Calculated properties

According to optB88-vdW, the (111) surface of Sr2Ca6Ir [Fm-3m] (6.5 Å film) (remark: doubtful: it includes the strain energy of another functional's geometry) has a surface energy σ of 0.51 J m⁻².

According to HSEsol, the (10-10) surface of V2Mo3Cr4 [P-3m1] (7.3 Å film) (remark: doubtful: it includes the strain energy of another functional's geometry) has a surface energy σ of 3.79 J m⁻².

At the DFT-PBEsol level, a (101)-oriented tetragonal Ca5Pd4Ag surface [P4/mmm] (d_slab = 13.7 Å) shows a surface energy σ of 1.23 J m⁻².

At the DFT (r2SCAN) level, a (010)-oriented monoclinic Ba2SbSnP surface [P2_1/m] (d_slab = 4.6 Å) shows a surface energy σ of 0.46 J m⁻².

At the DFT-PBEsol level, a (010)-oriented orthorhombic Pd8Zn3P2 surface [Cmmm] (d_slab = 12.7 Å) shows a surface energy σ of 1.51 J m⁻².

At the hybrid DFT (HSE06) level, a (110)-oriented cubic Cs2HgF6 surface [Fm-3m] (d_slab = 6.4 Å) (remark: doubtful: it includes the strain energy of another functional's geometry) shows a surface energy σ of -0.03 J m⁻².

According to PET-OMat-S+D3(BJ) (machine-learned potential), a (100)-oriented tetragonal Cs2TiClBr5 surface [I4mm] (d_slab = 11.2 Å) has a surface energy σ of 0.18 J m⁻².

According to DFT-PBEsol, the (010) surface of Cs2BaCd2Se4 [C2/m] (6.7 Å film) has a surface energy σ of 0.49 J m⁻².

According to hybrid DFT (HSE06), a (010)-oriented monoclinic Ga3AlBAs5 surface [Cm] (d_slab = 5.8 Å) has a surface energy σ of 0.74 J m⁻².

At the PET-OMAD-S (machine-learned potential) level, the (0001) surface of rhombohedral indium sesquitelluride (In2Te3) [R-3c] (d_slab = 6.7 Å) shows a surface energy σ of 0.12 J m⁻².

At the r2SCAN+rVV10 level, a (100)-oriented orthorhombic NiPS surface [Pca2_1] (d_slab = 10.9 Å) shows a surface energy σ of 0.70 J m⁻².

At the DFT-PBEsol level, a (110)-oriented tetragonal Y5SbBi4 surface [I4/m] (d_slab = 13.9 Å) shows a surface energy σ of 0.88 J m⁻².

According to PET-MAD-S 1.6 (machine-learned potential), a (100)-oriented orthorhombic GaAlNAs surface [Pmn2_1] (d_slab = 5.2 Å) has a surface energy σ of 0.90 J m⁻².

At the DFT-PBEsol level, the (110) surface of tetragonal magnesium tin nitride (MgSnN2) [I-42d] (d_slab = 8.5 Å) shows a surface energy σ of 1.73 J m⁻².

According to DFT-PBEsol, a (100)-oriented tetragonal ordered Zr0.75Ti0.25N surface [I4/mmm] (d_slab = 6.7 Å) has a surface energy σ of 1.53 J m⁻².

According to DFT (r2SCAN), a (001)-oriented monoclinic TlHfS2Cl surface [P2_1/m] (d_slab = 8.4 Å) has a surface energy σ of 0.11 J m⁻².

At the DFT (LDA) level, the (0001) surface of Cu2Sn3 [R-3c] (7.9 Å film) shows a surface energy σ of 1.14 J m⁻².

At the vdW-DF3-opt1 level, a (010)-oriented orthorhombic W7Ag surface [Cmmm] (d_slab = 4.4 Å) (remark: doubtful: it includes the strain energy of another functional's geometry) shows a surface energy σ of 2.91 J m⁻².

According to hybrid DFT (HSE06), a (110)-oriented monoclinic Ni2PtF8 surface [C2/m] (d_slab = 10.8 Å) (remark: not the ground state) has a surface energy σ of 0.91 J m⁻².

According to DFT (r2SCAN), a (11-20)-oriented hexagonal Ta4AuSiC2 surface [P-6m2] (d_slab = 7.9 Å) has a surface energy σ of 2.57 J m⁻².

At the r2SCAN+SOC level, the (010) surface of BaZnP [C2/m] (12.5 Å film) shows a surface energy σ of 0.72 J m⁻².

At the DFT-PBEsol level, a (001)-oriented monoclinic Ca2PtAs2 surface [C2/m] (d_slab = 9.6 Å) shows a surface energy σ of 0.63 J m⁻².

At the MACE-MPA-0 (machine-learned potential) level, a (010)-oriented monoclinic Rb2Li2PbO4 surface [C2/m] (d_slab = 3.4 Å) shows a surface energy σ of 0.56 J m⁻².

At the DFT (r2SCAN) level, a (10-10)-oriented hexagonal Hf2GaN surface [P6_3/mmc] (d_slab = 8.3 Å) shows a surface energy σ of 2.39 J m⁻².

At the DFT (r2SCAN) level, the (001) surface of Hf2IrPd [C2/m] (13.3 Å film) shows a surface energy σ of 2.01 J m⁻².

At the r2SCAN+D3(BJ) level, a (010)-oriented orthorhombic MgCdZnSe3 surface [Imm2] (d_slab = 8.3 Å) shows a surface energy σ of 0.55 J m⁻².

According to PET-MAD-S 1.6 (machine-learned potential), a (001)-oriented tetragonal IrRh2 surface [I4_1/amd] (d_slab = 17.1 Å) has a surface energy σ of 2.95 J m⁻².

At the LAK level, the (11-20) surface of SnGe4Se4Te [R3m] (8.0 Å film) (remark: doubtful: it includes the strain energy of another functional's geometry) shows a surface energy σ of 0.12 J m⁻².

According to hybrid DFT (HSE06), a (110)-oriented tetragonal V5Al4 surface [I4/mmm] (d_slab = 6.1 Å) (remark: doubtful: it includes the strain energy of another functional's geometry) has a surface energy σ of 1.89 J m⁻².

At the r2SCAN+rVV10 level, a (100)-oriented tetragonal Fe2Al surface [I4/mmm] (d_slab = 7.2 Å) (remark: doubtful: it includes the strain energy of another functional's geometry) shows a surface energy σ of 2.51 J m⁻².

At the DFT-PBEsol level, a (11-20)-oriented hexagonal GaAl5 surface [P-6m2] (d_slab = 5.7 Å) shows a surface energy σ of 0.97 J m⁻².

At the MACE-MPA-0 (machine-learned potential) level, a (11-20)-oriented hexagonal Ti4AuGaC2 surface [P-6m2] (d_slab = 4.6 Å) shows a surface energy σ of 2.08 J m⁻².